DFT results

crystal & system & method & remark & result \\
\hline
pristine RuAl(110) & ordered monolayer of the phosphonic acid C10H6F17O3P (R-PO(OH)2 → RPO3H* + ½ H2, R = 1H,1H,2H,2H-perfluorodecyl), grafting density 2.66 molecules/nm², 1 per simulation cell & optB88-vdW on rev-vdW-DF2 geometries & this kind of calculation missed its lab check; r2SCAN+rVV10's magnetism here may be an artefact; such changes were mostly too negative; noisy by about 0.05 eV & ΔWF upon coating -0.70 eV \\
bond scission in CH$_3$C(CH$_2$)(CH$_3$)N* yielding CH$_3$C(CH$_2$)CH$_3$* + N* on Si-terminated Mo$_3$Si(110) after adsorption of an additional 14.8 Si atoms nm⁻² & slab area 1.35 × 10⁻¹⁴ cm² per cell & rev-vdW-DF2 & the layer has a lower arrangement that the search missed; the surface itself rearranges; the layer rearranges into a lower form than its reference; the barrier may be too low, as DFT didn't follow the whole path & d$_{TS}$(C-N), breaking bond 2.53 Å; ν‡ (magnitude of the imaginary frequency, fixed slab) 71 cm⁻¹; Bader charge on the adsorbate in the transition state (net) -2.36 e; zero-point energy correction to the forward activation energy -0.10 eV \\